Calculated properties

cubic potassium tantalum bromide K₂TaBr₆ (space group #225), -1.2% uniaxial strain along [110]
functional: MS0
calculated band gap: 0.00 eV

monoclinic hafnium zirconium molybdenum oxide HfZrMo₄O₁₆ (space group #5), at 10 GPa
functional: vdW-DF3-opt1
calculated band gap: 2.90 eV

trigonal TeAsBr (space group #156)
functional: HSE06+D3
calculated band gap: 1.53 eV

C38H22 (space group P21/c), at 2 GPa
functional: r2SCAN meta-GGA
calculated band gap: 1.28 eV

trigonal Ga₄B₂P₅Sb (space group #156)
functional: M06-SX
calculated band gap: 0.00 eV

hexagonal Hf-Pd-Al compound Hf₃Pd₂Al₃ (space group #189), -3% uniaxial strain along [1-100]
functional: r2SCAN+rVV10
calculated band gap: 0.00 eV

CsHgGaF6 (space group P312)
functional: SCAN0
calculated band gap: 6.23 eV

orthorhombic CaCu₄SbAs (space group #65), at 12 GPa
functional: HSE06 hybrid DFT
calculated band gap: 0.00 eV